Simulation summary

VASP (PBE) predicts that CN adsorbed on the C-terminated 3C-SiC(111) surface at a strain of +2.5% has an energy of grafting of 0.910 eV per site, a surface ionization potential of 11.0 eV and an EA of 9.77 eV.
HSE06 gives LaGaBr4Cl2 [P2] a mean atomic volume of 36.9 Å³/atom.
PBE predicts that the Y2Co(211) surface [I4/mcm] (nonmagnetic calculation) has a workfunction of 2.88 eV.
PBEsol gives NbN on nitride planes Al·Al·Al·Al·Al·Al·Al·Al·Al·Al·Al·Ga·Ga on GaN at −1% strain, In in channel plane 2 (remark: planes in order from the GaN) a 2DEG sheet density of 31.2 10¹²/cm², an avg. barrier height of 1.65 eV, a minimum buckling height of the nitride planes of 0.57 Å, a 2DEG depth z_2DEG of 3.54 Å and a sub-band splitting of 0.960 eV.
RPBE gives the Ni2Cu5Zn4(001) surface [Immm] (remark: relaxed again to a volume 8% larger than its try's) a ΔE_H (RPBE) of 0.02 eV, a CH3 adsorption energy using the revised PBE functional of Hammer, Hansen and Nørskov of 1.06 eV and a H adsorption energy minus CH3 adsorption energy (RPBE) of -1.04 eV.
r²SCAN gives K2Re3Se6 [C2/c] a density of 6.77 g/cc, a decomposition energy ΔEd (compound minus competing phases) of -132 meV atom⁻¹ and an energy of cohesion of 4.39 eV atom⁻¹.
r²SCAN predicts that Hf2Ga3Sb [Cmcm] has an E_f of -0.48 eV atom⁻¹.
RPBE gives the Pt2BiSb(11-20) surface [P-6m2] a ΔE_O (RPBE) of 1.54 eV, an OH adsorption energy using the revised PBE functional of Hammer, Hansen and Nørskov of 0.55 eV and an O adsorption energy minus OH adsorption energy (RPBE) of 0.99 eV.
VASP (PBEsol with hybrid band edges) predicts that CuGaSe2 doped to 10^18.5 cm⁻³ with arsenic and prepared at a growth temperature of 600 °C, a copper share of 1 and an anion share of 1 has a base-10 logarithm of the hole concentration per cm³ of 13.45, a log₁₀(compensating charge density/cm⁻³) of 19.81 and a solute supersaturation Δμ of -0.0492 eV.
DD-r2SCANH with spin-orbit coupling predicts that delafossite silver indium oxide has an excess of the smallest direct bandgap over the fundamental bandgap at the DD-r2SCANH level of 0.91 eV.
HSE06 gives ErSeI [Pmmn] (remark: 4f levels left out) a computed Eg^dir of 2.94 eV.
r²SCAN gives Si: silicon with 2 C and 1 F added, structure 8f9d64 an E − E_initial of -4.29 eV.